DFT results

[r2SCAN on HSE06 geometries] Hf1 O2 (space group Pca21, #29), (Mg_Hf–V_O) defect complex, charge +1, spin 1/2, on the O site with 3 Hf at a mean 2.10 Å, about C1 symmetry, nucleus: O with 1 Mg at 2.06 Å and 3 Hf at 2.10 to 2.21 Å, 2.86 Å from the atom with the most spin (remark: this charge is never the stable one; the electron may be partly the host's own; the sign means little, as η is near 1): quadrupole coupling eQVzz/h of ¹⁷O = 1.27 MHz
[r2SCAN on HSE06 geometries] corundum (Al2O3), (Ge_Al–Mg_Al) defect complex, charge +1, spin 1/2, about C1 symmetry, nucleus: O with 4 Al at 1.84 to 2.06 Å, 2.73 Å from the atom with the most spin (remark: HSE06, which gave the structure, may spread the hole too far): quadrupole coupling eQVzz/h of ¹⁷O = 2.15 MHz, net spin on the atom (in its Voronoi cell) = 0.051 electrons
[r2SCAN on HSE06 geometries] ordered Hf0.5Zr0.5O2 (space group Pc, #7), (N_O–Y_Hf) defect complex, polar orthorhombic phase, Hf and Zr in alternate (001) planes, charge +3, spin 1/2, on the O site with 2 Hf and 1 Zr at a mean 2.11 Å, about C1 symmetry, nucleus: O with 2 Zr at 2.13 to 2.25 Å and 2 Hf at 2.13 to 2.34 Å, 2.53 Å from the atom with the most spin: quadrupole coupling eQVzz/h of ¹⁷O = -1.36 MHz, net spin on the atom (in its Voronoi cell) = 0.019 electrons
[HSE06] monoclinic ZrO2, (Al_Zr–Cl_O) defect complex, charge +1, spin 1/2, on the O site with 3 Zr at a mean 2.09 Å, about C1 symmetry, nucleus: O with 1 Al at 1.97 Å and 3 Zr at 2.18 to 2.60 Å, 2.65 Å from the atom with the most spin (remark: this charge is never the stable one; the sign means little, as η is near 1): quadrupole coupling eQVzz/h of ¹⁷O = 1.50 MHz, field-gradient asymmetry η = 0.99
[r2SCAN on HSE06 geometries] alpha-quartz GeO2 (space group P3121, #152), (Al_Ge–F_O) defect complex, charge +1, spin 1/2, about C1 symmetry, nucleus: O with 1 Al at 1.82 Å and 1 Ge at 1.84 Å, with the most spin (remark: HSE06, which gave the structure, may spread the hole too far): quadrupole coupling eQVzz/h of ¹⁷O = -9.28 MHz, net spin on the atom (in its Voronoi cell) = 0.663 electrons
[r2SCAN on HSE06 geometries] wurtzite ZnO (space group P63mc, #186), (Cu_Zn–Ga_Zn) defect complex, charge +1, spin 1/2, about C1 symmetry, nucleus: O with 1 Ga at 1.84 Å, 2 Zn at 2.01 Å and 1 Cu at 2.20 Å, 2.2 Å from the atom with the most spin: quadrupole coupling eQVzz/h of ¹⁷O = -2.58 MHz, net spin on the atom (in its Voronoi cell) = 0.001 electrons
[r2SCAN on HSE06 geometries] alpha-quartz SiO2 (space group P3221, #154), (F_O–S_O) defect complex, charge 0, spin 1/2, about C1 symmetry, nucleus: O with 2 Si at 1.61 Å, 5.04 Å from the atom with the most spin (remark: this charge is never the stable one): quadrupole coupling eQVzz/h of ¹⁷O = -5.34 MHz, net spin on the atom (in its Voronoi cell) = 0.006 electrons
[r2SCAN on HSE06 geometries] monoclinic Ga2O3, (Al_Ga–Fe_Ga) defect complex, charge 0, spin 5/2, on the Ga site with 6 O at a mean 2.00 Å and the Ga site with 6 O at a mean 2.00 Å, about C1 symmetry, nucleus: O with 2 Ga at 1.83 Å and 1 Fe at 1.96 Å, 1.96 Å from the atom with the most spin: quadrupole coupling eQVzz/h of ¹⁷O = 5.55 MHz, net spin on the atom (in its Voronoi cell) = 0.127 electrons
[DD-PBE0 on HSE06 geometries] Hf1 O4 Si1 (space group I41/amd, #141), point defect Bi_Hf, charge 0, spin 1/2, about D2d symmetry, nucleus: O with 1 Si at 1.62 Å and 2 Hf at 2.09 to 2.29 Å, 4.57 Å from the atom with the most spin, mean of 4 alike (remark: the sign means little, as η is near 1): quadrupole coupling eQVzz/h of ¹⁷O = -2.87 MHz